First-principles data

At the r2SCAN-L level, full-Heusler Ru2VSi (remark: not the ground state) shows a magnetic moment of 0.25 μB/atom. At the PBEsol level, Ni9WCr2 (No. 164) shows a magnetic moment of 0.52 μB/atom. According to PBEsol, InCoFeV (No. 216) (remark: not the ground state) has a magnetic moment of 0.26 μB/atom. At the PBEsol+SOC level, RuSrBa2S6 (No. 148) (remark: not the ground state) shows a magnetic moment of 0.27 μB/atom. At the rVV10 level, VWSe3Te (P3m1) (on the lattice of TaWSe3Te) shows a magnetic moment of 0.15 μB/atom. According to PBEsol, Sr2Au2NiO2Se2 (I4/mmm) (on the lattice of Sr2Ag2NiO2Se2) has a magnetic moment of 0.06 μB/atom. At the PBEsol+SOC level, GdSc3In2N6 (P3m1) shows a magnetic moment of 0.58 μB/atom. According to optB88-vdW, Ir2FeTa (No. 119) (remark: not the ground state) has a magnetic moment of 0.60 μB/atom. At the HSE06 level, Pb4Cr (No. 229) (remark: not the ground state) shows a magnetic moment of 0.72 μB/atom. At the rev-vdW-DF2 level, Mn2Ge (P63/mmc) shows a magnetic moment of 1.39 μB/atom. At the r2SCAN level, RuLaBa2O6 (No. 148) (+1% uniaxial strain parallel to [0001]) (remark: not the ground state) shows a magnetic moment of 0.30 μB/atom. According to LDA, FeRh3AlGa (I4/mmm) has a magnetic moment of 0.66 μB/atom.